Simulation summary

compound, functional, smallest bond length between B of the adsorbate and Mo of the surface [Å], smallest bond length between H of the adsorbate and Mo of the surface [Å], smallest bond length between N of the adsorbate and Mo of the surface [Å], B-H bond length of the adsorbed species [Å], B-N bond length of the adsorbed species [Å], longest nitrogen-carbon bond length in the adsorbate [Å]
BHN(CH3)2 adsorbed on the Mo(321) surface, rev-vdW-DF2, 2.26, 1.83, 2.25, 1.34, 1.53, 1.48